Calculated properties

Formula  Space group  System  Theory  Result
Ti2SiGeO8  I-4m2  on the lattice of Zr2SiGeO8  ωB97X  calculated bandgap energy 8.9 eV
trigonal Re$_3$Se$_4$Te$_2$  P3m1  at 3 GPa  MS1  density of states N(E) averaged over approximately E$_F$ ± 0.2 eV 0.874 states/eV per atom